First-principles data

an excess bromine atom in a-WSi2 (mean of the supercells, without zero-point correction) was studied in RPBE on rescaled r2SCAN geometries (remark: not checked against measurements; the glass itself settled at a site, which makes this unsure; a site's energy may be too low, if the glass itself settled; a most stable site has a host atom moved to another place, and a lower one may have been missed; a learned potential made the glass), where its solution energy per atom at the most stable site relative to Br2 gas equals 1.76 eV.

Within PBEsol on rescaled r2SCAN geometries, an excess sulfur atom in a-Ta36Si14N50 (mean of the supercells, without zero-point correction) (remark: not checked against measurements; a most stable site has a host atom moved to another place, and a lower one may have been missed; a cell of the glass isn't fully settled; a learned potential made the glass) is found to have a ΔE_sol per atom from triplet S2(g) at the lowest-energy site of -2.02 eV.

Within DFT (r2SCAN), an excess nitrogen atom in a-W64B20N16 (one amorphous cell, energetically most favourable site, W 2.00 Å, W 2.05 Å, W 2.12 Å, W 2.13 Å, W 2.23 Å nearby, zero-point energy excluded) (remark: not checked against measurements; a learned potential made the glass) is found to have a solution energy per atom at the most stable site relative to N2 gas of -0.80 eV.

an extra B atom in amorphous Ti37Al27C36 (in one cell, at the most stable site, with nearby atoms C 1.55, C 1.63, Ti 2.19, Al 2.32, Al 2.33, Ti 2.33, Ti 2.48 Å away, without zero-point energy) was studied in RPBE on rescaled r2SCAN geometries (remark: not checked against measurements; a learned potential made the glass), where its solution energy at the most stable site per atom, relative to α-rhombohedral B equals -0.86 eV.